formula; symmetry; functional; result
tetragonal InHfY; P4/nmm; DFT (r2SCAN); absolute local spin moment on Hf including SOC 0.23 μB
tetragonal Sn6InMg; P4/mmm; DFT (r2SCAN); "elastic stiffness constant C11 55.3 GPa; elastic stiffness constant C12 49.6 GPa; elastic stiffness constant C13 46.3 GPa; elastic stiffness constant C33 52.5 GPa; elastic stiffness constant C44 5.1 GPa; elastic stiffness constant C66 22.9 GPa"
triclinic V4GaCu3O14; P1; r2SCAN+U; "shortest V–O distance 1.63 Å; shortest Ga–O distance 1.87 Å; shortest Cu–O distance 1.91 Å"
monoclinic Ga3Ca3Si; C2/m; DFT (r2SCAN); ΔHf -0.50 eV atom⁻¹